| Compound | Symmetry | Method | Calculated band gap [eV] |
|---|---|---|---|
| ZrSi2O6 | P-31m, no. 162 | HSE | 5.52 |